| Formula | Symmetry | Theory | Formation energy from the elements [eV per atom] |
|---|---|---|---|
| Na3TaI2F6 | P-3 | DFT-r2SCAN | -2.79 |
| LaGdAl₂O₆ | R32 | DFT-r2SCAN | -3.58 |
| BaHfN₂ | P4/nmm | DFT-PBEsol | -1.44 |
| YRh₄In₄ | R3̄m | DFT-r2SCAN | -0.60 |